| crystal | symmetry | case | theory | remark | result |
|---|---|---|---|---|---|
| ordered In0.5Ga0.5P0.5Sb0.5 | P3m1, trigonal | - | DFT-PBEsol | - | density of states within about 0.4 eV of the Fermi level 0.183 states/eV per atom |
| Ta5Ge3 | Fmmm, orthorhombic | neutral vacant Ta site (11-fold site), supercell of 32 atoms | WC | doubtful: the average over energy may be far from the value at the Fermi level itself, and can even change the other way | density of states within about 0.4 eV of the Fermi level 0.373 states/eV per atom |
| TaCuAl10 | P-1 | neutral C interstitial, 36-atom cell | DFT-PBE | - | density of states within about 0.4 eV of the Fermi level 0.400 states/eV per atom |
| CoAl | P63/mmc, hexagonal | In-on-Al substitution, 5.56% In substitution | DFT-PBEsol | - | density of states within about 0.4 eV of the Fermi level 0.878 states/eV per atom; spin polarisation near the Fermi level -30.66 %; net spin moment of the cell 10.68 μB; largest spin moment on one atom 0.625 μB |
| HfZrCN | P4/mmm | neutral N vacancy, 32-atom cell | optB86b-vdW | - | density of states within about 0.4 eV of the Fermi level 0.246 states/eV per atom |
| gamma′-Cu3Al | - | - | DFT-PBE | - | density of states within about 0.4 eV of the Fermi level 0.317 states/eV per atom; highest zone-centre vibration of the computed cell 301.0 cm⁻¹ |
| Mg2FeClBr5 | P3m1, trigonal | neutral vacant Mg site (next to 6 Br), supercell of 36 atoms | rVV10 | - | density of states within about 0.4 eV of the Fermi level 0.525 states/eV per atom; spin polarisation near the Fermi level -44.83 %; net spin moment of the cell 15.28 μB; largest spin moment on one atom 3.530 μB |
| hcp Re | - | neutral Re self-interstitial, supercell of 48 atoms | DFT (r2SCAN) | - | density of states within about 0.4 eV of the Fermi level 0.693 states/eV per atom |
| WAl4 | P1, triclinic | - | DFT (r2SCAN) | doubtful | density of states within about 0.4 eV of the Fermi level 0.262 states/eV per atom |
| AuCu3-type YPt3 | - | Co-on-Pt substitution, substituted fraction x = 1/24 | DFT-PBEsol | doubtful | density of states within about 0.4 eV of the Fermi level 0.702 states/eV per atom |
| Ni4P2SbAsS4 | P1, triclinic | - | revTPSS | - | density of states within about 0.4 eV of the Fermi level 0.500 states/eV per atom |
| HfNb2CN2 | P-3m1, trigonal | neutral Nb-on-Hf antisite, supercell of 24 atoms | DFT-PBE | - | density of states within about 0.4 eV of the Fermi level 0.377 states/eV per atom |
| Hf5ZrN6 | P2/m, monoclinic | neutral vacant N site (site 4 of 4), supercell of 24 atoms | DFT-PBEsol | - | density of states within about 0.4 eV of the Fermi level 0.304 states/eV per atom |
| Ca2TiNbO6 | P4/mmm | - | RPBE | - | density of states within about 0.4 eV of the Fermi level 0.203 states/eV per atom |
| Mg3AlSi8 | R-3m | - | DFT (r2SCAN) | doubtful | density of states within about 0.4 eV of the Fermi level 0.222 states/eV per atom |
| KBi2 | I41/amd, tetragonal | biaxially strained by +3.6% in the (001) plane | RPBE | - | density of states within about 0.4 eV of the Fermi level 0.464 states/eV per atom |
| Ti4C3N | R-3m, rhombohedral | neutral N-on-C antisite (site 2 of 2), supercell of 32 atoms | DFT-PBE | - | density of states within about 0.4 eV of the Fermi level 0.253 states/eV per atom |
| Sr3Zn6AsP2Sb3 | P31m, trigonal | - | DFT-PBEsol | - | density of states within about 0.4 eV of the Fermi level 0.072 states/eV per atom; energy of mixing from SrZn2AsSb and SrZn2PSb in the P3m1 structure -0.380 meV/atom |
| TaCrN2 | P-6m2, hexagonal | - | DFT-PBE | - | density of states within about 0.4 eV of the Fermi level 0.586 states/eV per atom; spin polarisation near the Fermi level 53.17 %; largest spin moment on one atom 0.713 μB |
| Pb2RuTaO6 | P4/mmm, tetragonal | - | AM05 | - | density of states within about 0.4 eV of the Fermi level 0.309 states/eV per atom; spin polarisation near the Fermi level -23.76 %; largest spin moment on one atom 0.673 μB |
| rock-salt HfN | - | - | WC | - | density of states within about 0.4 eV of the Fermi level 0.305 states/eV per atom |
| RuCo2Ni2 | R-3m | Mn substituting for Ni, 25% Mn | DFT-PBE | - | density of states within about 0.4 eV of the Fermi level 1.333 states/eV per atom; spin polarisation near the Fermi level -35.01 %; net spin moment of the cell 7.833 μB; largest spin moment on one atom 1.778 μB |
| BaPtP | P213, cubic | S-on-P substitution, substituted fraction x = 1/8 | r²SCAN+rVV10 | - | density of states within about 0.4 eV of the Fermi level 0.392 states/eV per atom |
| Ti3Hf2C2N3 | I4/mmm, tetragonal | - | SCAN | - | density of states within about 0.4 eV of the Fermi level 0.332 states/eV per atom |
| In2GaSb3 | P3m1, trigonal | neutral In-on-Ga antisite, supercell of 24 atoms | DFT (LDA) | doubtful | density of states within about 0.4 eV of the Fermi level 0.046 states/eV per atom |
| Ni3In2S2 | R-3m, rhombohedral | neutral interstitial N atom, supercell of 28 atoms | DFT-PBEsol | - | density of states within about 0.4 eV of the Fermi level 0.479 states/eV per atom |
| AuSn2In2 | C222 | - | DFT (LDA) | - | density of states within about 0.4 eV of the Fermi level 0.404 states/eV per atom |
| W2Mo3C5 | P-6m2 | neutral C vacancy (site 1 of 3), 40-atom cell | DFT-PBE | - | density of states within about 0.4 eV of the Fermi level 0.261 states/eV per atom |
| Hf3NbN4 | Pm-3m, cubic | Se-on-N substitution (next to 4 Hf and 2 Nb), 25% Se substitution | LAK | - | density of states within about 0.4 eV of the Fermi level 0.421 states/eV per atom |
| C14 SrMg2 | P63/mmc, hexagonal | - | PBE+D3(BJ) | - | density of states within about 0.4 eV of the Fermi level 0.770 states/eV per atom |
| Pt4NiSi5 | P3m1, trigonal | Al-on-Si substitution (site 2 of 5), 20% Al substitution | DFT (LDA) | - | density of states within about 0.4 eV of the Fermi level 0.371 states/eV per atom |
| Zn3InAl6 | P1, triclinic | - | DFT (LDA) | doubtful | density of states within about 0.4 eV of the Fermi level 0.381 states/eV per atom |